First-principles data

crystal	system	theory	solute-to-nearest-Mo distance for the Pd solute [Å]	net Bader charge of the Pd solute [e]	Voronoi volume of the Pd solute [Å3]
Pd at the Σ5 (210)[001] symmetric tilt grain boundary in bcc Mo	most stable site, one solute atom per 0.89 nm²	r2SCAN meta-GGA	2.86	-0.77	18.4